First-principles data

LaIr₂Ge₂(1 0 0) surface [P4/nmm, no. 129], 8.5 Å thick layer; HSE06 (remark: doubtful: it includes the strain energy of another functional's geometry); surface energy 1.4 J/m²
V₂S₃(10-11) surface [R-3c, no. 167], 4.6 Å thick layer; MACE-MPA-0 (machine-learned potential); surface energy 0.4 J/m²
Fe₂Si(10-10) surface [P-62m, no. 189], 16.7 Å thick layer; PBEsol; surface energy 2.7 J/m²
MgGa(1 1 0) surface [Cmcm, no. 63], 11.0 Å thick layer; PBEsol; surface energy 0.8 J/m²
MgScIrNi(1 1 0) surface [F-43m, no. 216], 11.0 Å thick layer; PET-OMat-S (machine-learned potential); surface energy 1.5 J/m²
CoSb2O6 [P-31m], (10-11) surface, 9.4 Å film; r2SCAN (remark: not the ground state); surface energy 1.1 J/m²
TaRu3 [R-3m], (0001) surface, 21.9 Å film; r2SCAN; surface energy 2.4 J/m²
In₄HgTe₃(1 1 0) surface [P2/c, no. 13], 11.1 Å thick layer; r2SCAN; surface energy 0.3 J/m²
Sc₅Co(1 0 0) surface [C2/m, no. 12], 10.1 Å thick layer; PBEsol; surface energy 1.2 J/m²
Re₃Ru(1 0 0) surface [Imm2, no. 44], 4.1 Å thick layer; PBEsol; surface energy 3.7 J/m²
Y2Rh2Zn [C2/c], (010) surface, 5.3 Å film; WC (remark: doubtful: it includes the strain energy of another functional's geometry); surface energy 1.6 J/m²
Mg₂Pd₃Zn₄(0 1 0) surface [C2/m, no. 12], 5.9 Å thick layer; PET-OMat-S (machine-learned potential); surface energy 1.1 J/m²
CaTi₂WO₈(1 0 0) surface [C2/m, no. 12], 3.5 Å thick layer; PBEsol; surface energy 1.5 J/m²
CuPtSb(1 1 0) surface [Cmce, no. 64], 9.8 Å thick layer; optPBE-vdW (remark: doubtful: it includes the strain energy of another functional's geometry); surface energy 1.0 J/m²
perovskite LuGaO3 [Pnma], (100) surface, 11.0 Å film; HSE06; surface energy 1.4 J/m²
GaAl₄As₂Sb₃(0 1 0) surface [Cm, no. 8], 4.2 Å thick layer; r2SCAN; surface energy 0.6 J/m²